First-principles data

PBEsol run on NaAuI2 (#194) (remark: doubtful) finished: hole effective mass mh* harmonically averaged over directions = 1.352 m_e
PBEsol run on K3InCl6 (#148) (remark: doubtful) finished: hole effective mass mh* harmonically averaged over directions = 5.094 m_e
PBEsol run on ordered Rb2Se0.5Te0.5 (#166) (remark: doubtful) finished: hole effective mass mh* harmonically averaged over directions = 2.343 m_e
optB88-vdW run on ordered RbCl0.25Br0.75 (#221) finished: hole effective mass mh* harmonically averaged over directions = 1.389 m_e
PBEsol run on ScZn2BiO6 (#146) (remark: doubtful) finished: hole effective mass mh* harmonically averaged over directions = 3.216 m_e
r2SCAN run on MgZn4S5 (R-3m) (remark: doubtful) finished: hole effective mass mh* harmonically averaged over directions = 0.587 m_e
PBEsol run on Ga3B4P7 (#119) (remark: doubtful: the gap is so narrow that the bands may be inverted) finished: hole effective mass mh* harmonically averaged over directions = 0.244 m_e
HSE12s run on Na2AuCoO4 (Cm) (remark: doubtful) finished: hole effective mass mh* harmonically averaged over directions = 3.272 m_e
HSE06 run on TlPN2 (#227) (remark: doubtful) finished: hole effective mass mh* harmonically averaged over directions = 0.695 m_e
HSE06 run on Al6As5Sb (P-4m2) (remark: doubtful) finished: hole effective mass mh* harmonically averaged over directions = 0.293 m_e
TM run on LiIrAs2O6 (R3) (remark: doubtful: it relaxed to a cell whose proportions differ from the given one's by over 8%) finished: hole effective mass mh* harmonically averaged over directions = 3.225 m_e
SCAN run on NaAg3HfSe4 (P-43m) finished: hole effective mass mh* harmonically averaged over directions = 0.632 m_e
PBEsol run on TlPS2Se2 (#1) (remark: doubtful) finished: hole effective mass mh* harmonically averaged over directions = 0.672 m_e
r2SCAN+D3(BJ) run on Y4TeSe3At4 (#8) finished: hole effective mass mh* harmonically averaged over directions = 0.536 m_e, maximum zone-centre vibrational frequency of the computational cell = 206.2 cm^-1
PBEsol run on SrLi2SiTe4 (#23) finished: hole effective mass mh* harmonically averaged over directions = 0.416 m_e, shear modulus (VRH average) = 14.07 GPa, E_Hill = 36.36 GPa, Poisson's ratio (Voigt–Reuss–Hill average) = 0.292, vL (polycrystal) = 3.230 km s⁻¹
PBEsol run on CsKSe (#129) finished: hole effective mass mh* harmonically averaged over directions = 1.455 m_e, shear modulus (VRH average) = 7.06 GPa, E_Hill = 18.49 GPa, second-order elastic constant C11 = 27.00 GPa, second-order elastic constant C12 = 6.35 GPa
optB88-vdW run on CsRbCdZrO4 (#82) (remark: doubtful) finished: hole effective mass mh* harmonically averaged over directions = 2.896 m_e
r2SCAN run on K2RbBiF6 (#146) (remark: doubtful) finished: hole effective mass mh* harmonically averaged over directions = 7.381 m_e
r2SCAN+D3(BJ) run on BSeF (Amm2) finished: hole effective mass mh* harmonically averaged over directions = 0.725 m_e
PBEsol run on BaCaZnSe3 (#63) finished: hole effective mass mh* harmonically averaged over directions = 0.415 m_e
mTASK run on Hf2GeSiO8 (Cmm2) finished: hole effective mass mh* harmonically averaged over directions = 2.067 m_e
SG4 run on CsClF (#139) (remark: doubtful) finished: hole effective mass mh* harmonically averaged over directions = 4.934 m_e
PBEsol run on Hf4Au4In3Ga (#215) finished: hole effective mass mh* harmonically averaged over directions = 0.544 m_e, shear modulus (VRH average) = 57.71 GPa, E_Hill = 150.6 GPa, maximum zone-centre vibrational frequency of the computational cell = 185.3 cm^-1, HfAuIn–HfAuGa mixing energy (F-43m endmembers as reference) = 7.641 meV/atom, Poisson's ratio (Voigt–Reuss–Hill average) = 0.305
PBEsol+SOC run on Sc2O2Se (#164) finished: hole effective mass mh* harmonically averaged over directions = 0.429 m_e